First-principles data

BaCu2O2 (I41/amd) (-1.5% biaxial strain in the (110) plane) was studied in LDA, where its energy difference ΔE with respect to the unstrained lattice equals 2.831 meV/atom and its direction-averaged in-plane stress σip (positive for tension) equals -1.971 GPa.
NaB6C (Amm2, no. 38) (biaxially strained by +3% in the (001) plane, cell otherwise fixed) was studied in r2SCAN, where its energy difference ΔE with respect to the unstrained lattice equals 20.42 meV/atom and its direction-averaged in-plane stress σip (positive for tension) equals 12.87 GPa.
Within r2SCAN, TiNb11 (Cmmm) (-1% uniaxial strain along [100]) (remark: doubtful: the k-mesh, or the interpolation on it, may be too coarse) is found to have an energy difference ΔE with respect to the unstrained lattice of 0.644 meV/atom and a uniaxial tensile stress (negative in compression) of -0.876 GPa.
Li4UO5 (I4/m, no. 87) (biaxially strained by +2.25% in the (001) plane, cell otherwise fixed) was studied in r2SCAN, where its energy difference ΔE with respect to the unstrained lattice equals 5.306 meV/atom and its direction-averaged in-plane stress σip (positive for tension) equals 3.482 GPa.
Within PET-OMAD-S (machine-learned potential), La4NiO8 (Cmmm, no. 65) (shear strain of +3% between the [010] and [001] directions) is found to have an energy difference ΔE with respect to the unstrained lattice of -0.878 meV/atom and a stress in shear of 1.459 GPa.
Within r2SCAN, HfTaC2 (R-3m, no. 166) (biaxially strained by -3% in the (10-10) plane, cell otherwise fixed) (remark: doubtful) is found to have an energy difference ΔE with respect to the unstrained lattice of 52.94 meV/atom.
RuRhCo2Al4 (I4/mmm, no. 139) (+0.75% biaxial strain parallel to (001)) was studied in r2SCAN, where its energy difference ΔE with respect to the unstrained lattice equals 1.741 meV/atom and its direction-averaged in-plane stress σip (positive for tension) equals 3.027 GPa.
Within MACE-MPA-0 (machine-learned potential), TiCr2AlC2 (P63/mmc, no. 194) (-1% uniaxial strain parallel to [0001]) is found to have an energy difference ΔE with respect to the unstrained lattice of 0.801 meV/atom and a uniaxial tensile stress (negative in compression) of -2.403 GPa.
ordered Zn0.6Cd0.2Hg0.2Se0.2Te0.8 (Pm, no. 6) (uniaxially strained by +3% along [010], zero transverse strain) was studied in Stillinger-Weber (force field), where its energy difference ΔE with respect to the unstrained lattice equals 6.599 meV/atom and its uniaxial tensile stress (negative in compression) equals 2.427 GPa.
Within rev-vdW-DF2, GeAs2Te4 (R-3m, no. 166) (-2% uniaxial strain parallel to [11-20]) is found to have an energy difference ΔE with respect to the unstrained lattice of 2.500 meV/atom and a uniaxial tensile stress (negative in compression) of -1.444 GPa.
Within PET-OMAD-S (machine-learned potential), PtNi3Si4 (Cmc21, no. 36) (shear strain of +0.75% between the [100] and [010] directions) is found to have an energy difference ΔE with respect to the unstrained lattice of 0.216 meV/atom and a stress in shear of 0.750 GPa.
Within PBEsol, La3Cu3Bi4 (I-43d, no. 220) (+1% uniaxial strain parallel to [110]) is found to have an energy difference ΔE with respect to the unstrained lattice of 0.867 meV/atom and a uniaxial tensile stress (negative in compression) of 1.145 GPa.
Within PET-OMat-S (machine-learned potential), Mn2CoIn (F-43m, no. 216) (+1.2% biaxial strain parallel to (001)) is found to have an energy difference ΔE with respect to the unstrained lattice of 0.354 meV/atom and a direction-averaged in-plane stress σip (positive for tension) of 0.485 GPa.
Within PBEsol, Ba2SrWO6 (C2/m, no. 12) (+1.5% biaxial strain parallel to (010)) is found to have an energy difference ΔE with respect to the unstrained lattice of 3.866 meV/atom and a direction-averaged in-plane stress σip (positive for tension) of 2.816 GPa.
Within PET-OMAD-S (machine-learned potential), Sc2PdSi2 (C2/m, no. 12) (+1.2% uniaxial strain parallel to [001]) is found to have an energy difference ΔE with respect to the unstrained lattice of 1.123 meV/atom and a uniaxial tensile stress (negative in compression) of 1.737 GPa.
ordered Sr0.5Ca0.5Ni2F6 (C2/m, no. 12) (+2% biaxial strain parallel to (001)) was studied in CHGNet 0.3.0 (machine-learned potential), where its energy difference ΔE with respect to the unstrained lattice equals 2.158 meV/atom and its direction-averaged in-plane stress σip (positive for tension) equals 1.260 GPa.
Within EAM (force field), CuMo8 (I4/mmm, no. 139) (+1% uniaxial strain parallel to [110]) is found to have an energy difference ΔE with respect to the unstrained lattice of 1.337 meV/atom and a uniaxial tensile stress (negative in compression) of 2.796 GPa.
Within r2SCAN, ordered Rb0.5K0.5Cu2Cl2I (Pm, no. 6) (+1.5% biaxial strain parallel to (100)) is found to have an energy difference ΔE with respect to the unstrained lattice of 0.558 meV/atom and a direction-averaged in-plane stress σip (positive for tension) of 0.285 GPa.
CuBeSe2 (I-42d) (-1% uniaxial strain along [110]) was studied in PET-OMat-S (machine-learned potential), where its energy difference ΔE with respect to the unstrained lattice equals 0.295 meV/atom and its uniaxial tensile stress (negative in compression) equals -0.484 GPa.
Within BEEF-vdW, In6N5As (P31m, no. 157) (-0.8% uniaxial strain parallel to [11-20]) is found to have an energy difference ΔE with respect to the unstrained lattice of 0.432 meV/atom and a uniaxial tensile stress (negative in compression) of -0.921 GPa.
Sc2Te3 (Fddd, no. 70) (shear strain of +2.4% between the [100] and [001] directions) was studied in PET-OMAD-S (machine-learned potential), where its energy difference ΔE with respect to the unstrained lattice equals 1.559 meV/atom and its stress in shear equals 0.736 GPa.
ordered Rb1.5K0.5CuSb (Pm, no. 6) (-3.6% uniaxial strain parallel to [100]) was studied in PBEsol, where its energy difference ΔE with respect to the unstrained lattice equals 1.594 meV/atom and its uniaxial tensile stress (negative in compression) equals -0.392 GPa.
BaScRhO6 (P-31c) (-1% biaxial strain in the (0001) plane) was studied in PET-OMat-S (machine-learned potential), where its energy difference ΔE with respect to the unstrained lattice equals 1.569 meV/atom and its direction-averaged in-plane stress σip (positive for tension) equals -1.574 GPa.
Within MACE-MPA-0+D3(BJ) (machine-learned potential), beta-V2O5 (+2% uniaxial strain parallel to [010]) is found to have an energy difference ΔE with respect to the unstrained lattice of 2.529 meV/atom and a uniaxial tensile stress (negative in compression) of 3.498 GPa.
Within SevenNet-l3i5 (machine-learned potential), Sr4NbSb3O14 (Cm, no. 8) (-2% biaxial strain parallel to (001)) is found to have an energy difference ΔE with respect to the unstrained lattice of 9.390 meV/atom and a direction-averaged in-plane stress σip (positive for tension) of -5.306 GPa.
Cr8Co (I4/mmm, no. 139) (biaxially strained by +4.5% in the (001) plane, cell otherwise fixed) was studied in MEAM (force field), where its energy difference ΔE with respect to the unstrained lattice equals 54.31 meV/atom and its direction-averaged in-plane stress σip (positive for tension) equals 14.59 GPa.
Within Stillinger-Weber (force field), ZnTe (P42/mnm, no. 136) (shear strain of +4.5% between the [110] and [001] directions) is found to have an energy difference ΔE with respect to the unstrained lattice of 4.005 meV/atom and a stress in shear of 0.906 GPa.
Cs3K2AgSb2 (R-3m, no. 166) (-2.4% biaxial strain parallel to (10-10)) was studied in MACE-MPA-0 (machine-learned potential), where its energy difference ΔE with respect to the unstrained lattice equals 5.754 meV/atom and its direction-averaged in-plane stress σip (positive for tension) equals -0.936 GPa.
ordered HgS0.25Te0.75 (P-43m, no. 215) (+0.75% biaxial strain parallel to (001)) was studied in r2SCAN, where its energy difference ΔE with respect to the unstrained lattice equals 0.316 meV/atom and its direction-averaged in-plane stress σip (positive for tension) equals 0.239 GPa.
Within PET-OMat-S (machine-learned potential), Mn3Sn2 (Pnma, no. 62) (-1.5% biaxial strain parallel to (001)) is found to have an energy difference ΔE with respect to the unstrained lattice of 3.094 meV/atom and a direction-averaged in-plane stress σip (positive for tension) of -1.917 GPa.
Ti5Mo4 (P-3m1, no. 164) (+1.2% biaxial strain parallel to (10-10)) was studied in PET-OMat-S (machine-learned potential), where its energy difference ΔE with respect to the unstrained lattice equals 1.268 meV/atom and its direction-averaged in-plane stress σip (positive for tension) equals 0.899 GPa.
Cs2GeCl5Br (I4mm, no. 107) (+3% uniaxial strain parallel to [001]) was studied in PET-OMAD-S (machine-learned potential), where its energy difference ΔE with respect to the unstrained lattice equals 0.989 meV/atom and its uniaxial tensile stress (negative in compression) equals 0.355 GPa.